r²SCAN predicts that HfMo4Sc (No. 216) has a reflectance (450 nm) of 62 %, a reflectance (550 nm) of 68 %, a reflectance (633 nm) of 65 % and a reflectance (650 nm) of 65 %.

r²SCAN gives AuPd2W (No. 123) a reflectance (450 nm) of 56 %, a reflectance (550 nm) of 52 %, a reflectance (633 nm) of 61 % and a reflectance (650 nm) of 63 %.

r²SCAN gives PPd3Sn2 (No. 36) a reflectance (450 nm) of 55 %, a reflectance (550 nm) of 57 %, a reflectance (633 nm) of 59 % and a reflectance (650 nm) of 60 %.

r²SCAN gives GdPt3 (No. 221) a reflectance (450 nm) of 66 %, a reflectance (550 nm) of 59 %, a reflectance (633 nm) of 47 % and a reflectance (650 nm) of 46 %.

r²SCAN gives CuAu7 (Fm-3m) a reflectance (450 nm) of 45 %, a reflectance (550 nm) of 53 %, a reflectance (633 nm) of 82 % and a reflectance (650 nm) of 86 %.

r2SCAN+rVV10 gives BaPd2Sr2 (No. 36) a reflectance (450 nm) of 41 %, a reflectance (550 nm) of 45 %, a reflectance (633 nm) of 46 % and a reflectance (650 nm) of 48 %.

r²SCAN predicts that B4IrW (No. 187) has a reflectance (450 nm) of 43 %, a reflectance (550 nm) of 40 %, a reflectance (633 nm) of 35 % and a reflectance (650 nm) of 35 %.

r2SCAN+rVV10 gives LaY4Bi5 (Immm) a reflectance (450 nm) of 41 %, a reflectance (550 nm) of 41 %, a reflectance (633 nm) of 41 % and a reflectance (650 nm) of 41 %.

r²SCAN predicts that NiRhZn2 (No. 123) has a reflectance (450 nm) of 55 %, a reflectance (550 nm) of 57 %, a reflectance (633 nm) of 58 % and a reflectance (650 nm) of 59 %.

r²SCAN gives PtRhSr2Zn6 (No. 225) a reflectance (450 nm) of 41 %, a reflectance (550 nm) of 33 %, a reflectance (633 nm) of 34 % and a reflectance (650 nm) of 34 %.

r²SCAN predicts that LaP2Pd4 (No. 136) has a reflectance (450 nm) of 48 %, a reflectance (550 nm) of 47 %, a reflectance (633 nm) of 50 % and a reflectance (650 nm) of 52 %.

r²SCAN gives B2Ir3Lu (No. 191) a reflectance (450 nm) of 46 %, a reflectance (550 nm) of 56 %, a reflectance (633 nm) of 54 % and a reflectance (650 nm) of 53 %.

r²SCAN predicts that Ag2O7Ta2 (No. 227) has a reflectance (450 nm) of 12 %, a reflectance (550 nm) of 9 %, a reflectance (633 nm) of 8 % and a reflectance (650 nm) of 13 %.

r²SCAN gives Ga2Ni4Sc (No. 69) a reflectance (450 nm) of 43 %, a reflectance (550 nm) of 47 %, a reflectance (633 nm) of 50 % and a reflectance (650 nm) of 51 %.

r²SCAN predicts that AgRh4Sn3Sr2 (No. 115) has a reflectance (450 nm) of 50 %, a reflectance (550 nm) of 53 %, a reflectance (633 nm) of 54 % and a reflectance (650 nm) of 55 %.

r²SCAN gives ZnSc4N2S (P-6m2) a reflectance (450 nm) of 30 %, a reflectance (550 nm) of 29 %, a reflectance (633 nm) of 33 % and a reflectance (650 nm) of 34 %.

r²SCAN gives Hf3TiRh4 (P4/mmm) a reflectance (450 nm) of 38 %, a reflectance (550 nm) of 37 %, a reflectance (633 nm) of 49 % and a reflectance (650 nm) of 50 %.

r²SCAN gives ScZr2Ge2 (P4/mbm) a reflectance (450 nm) of 46 %, a reflectance (550 nm) of 49 %, a reflectance (633 nm) of 47 % and a reflectance (650 nm) of 47 %.

r²SCAN gives Ir12Si7Zr2 (No. 147) a reflectance (450 nm) of 50 %, a reflectance (550 nm) of 52 %, a reflectance (633 nm) of 53 % and a reflectance (650 nm) of 54 %.

r²SCAN predicts that AlCa5Ga4 (No. 123) has a reflectance (450 nm) of 56 %, a reflectance (550 nm) of 63 %, a reflectance (633 nm) of 67 % and a reflectance (650 nm) of 67 %.

r²SCAN gives Au2Hf3Zn4 (No. 12) a reflectance (450 nm) of 50 %, a reflectance (550 nm) of 56 %, a reflectance (633 nm) of 58 % and a reflectance (650 nm) of 57 %.

r²SCAN predicts that Ti13Zr3 (No. 38) has a reflectance (450 nm) of 59 %, a reflectance (550 nm) of 61 %, a reflectance (633 nm) of 63 % and a reflectance (650 nm) of 63 %.

r2SCAN+rVV10 gives PuTe (Fm-3m) a reflectance (450 nm) of 23 %, a reflectance (550 nm) of 21 %, a reflectance (633 nm) of 27 % and a reflectance (650 nm) of 29 %.

r²SCAN predicts that AgBa4Pd3 (No. 25) has a reflectance (450 nm) of 42 %, a reflectance (550 nm) of 42 %, a reflectance (633 nm) of 43 % and a reflectance (650 nm) of 42 %.

r²SCAN predicts that CoCr2Rh (No. 139) has a reflectance (450 nm) of 60 %, a reflectance (550 nm) of 58 %, a reflectance (633 nm) of 57 % and a reflectance (650 nm) of 57 %.

r²SCAN gives Ni2RuTa2 (No. 127) a reflectance (450 nm) of 55 %, a reflectance (550 nm) of 52 %, a reflectance (633 nm) of 53 % and a reflectance (650 nm) of 52 %.

r²SCAN gives NbIr8 (I4/mmm) a reflectance (450 nm) of 69 %, a reflectance (550 nm) of 65 %, a reflectance (633 nm) of 66 % and a reflectance (650 nm) of 66 %.

r²SCAN gives GeHfTe (No. 129) a reflectance (450 nm) of 43 %, a reflectance (550 nm) of 36 %, a reflectance (633 nm) of 33 % and a reflectance (650 nm) of 32 %.

r²SCAN gives Ir3TaY2 (No. 194) a reflectance (450 nm) of 51 %, a reflectance (550 nm) of 52 %, a reflectance (633 nm) of 54 % and a reflectance (650 nm) of 53 %.

r²SCAN predicts that AlAu3Cu (No. 12) has a reflectance (450 nm) of 50 %, a reflectance (550 nm) of 67 %, a reflectance (633 nm) of 76 % and a reflectance (650 nm) of 77 %.

r²SCAN gives Ca4Hg3Sb (No. 139) a reflectance (450 nm) of 53 %, a reflectance (550 nm) of 58 %, a reflectance (633 nm) of 63 % and a reflectance (650 nm) of 65 %.

r²SCAN predicts that Cu3Se4W (No. 215) has a reflectance (450 nm) of 38 %, a reflectance (550 nm) of 31 %, a reflectance (633 nm) of 32 % and a reflectance (650 nm) of 31 %.